At the rSCAN level, Zn substituting for Ga in NaLiGaH2 (I4mm) (1 in 5) (remark: doubtful: it includes the strain energy of another functional's geometry) shows a substitutional energy of 0.29 eV. According to r²SCAN, Ti-site vanadium in ordered Zr0.5Ti0.5Si (Pmn21) (1 in every 8 substituted) (remark: doubtful: it includes the strain energy of another functional's geometry) has a substitutional energy of 0.98 eV. According to PBEsol, Cd-site Zn (Zn_{Cd}) in ordered Mg0.5Cd0.5SnO3 (R3) (1 in every 4 substituted) has a substitutional energy of -0.37 eV. At the PET-OMat-S (machine-learned potential) level, W-site Sc (Sc_{W}) in a sheet of tungsten telluride (WTe2) (1 in every 12 substituted) shows a substitutional energy of -1.86 eV.